First-principles data

Mg2NiCd in Fm-3m, keeping the Mg2NiCu lattice by DFT (PBEsol) (remark: doubtful) => shear modulus (Hill average) 38.76 GPa, Young's modulus (Hill average) 106.3 GPa, Poisson's ratio (Hill average) 0.371
C49 ZrSi2 by PET-MAD-S 1.6 (machine-learned potential) => shear modulus (Hill average) 92.47 GPa, Young's modulus (Hill average) 220.7 GPa, Poisson's ratio (Hill average) 0.193, longitudinal speed of sound in a polycrystal 7.065 km/s, transverse speed of sound in a polycrystal 4.356 km/s, elastic Debye temperature 559.3 K; vs lab value: Young's modulus = 234.8 GPa (ceramic, 293 K, hot pressed, grain size 20-30 um), Poisson's ratio = 0.22, Debye temperature = 678 K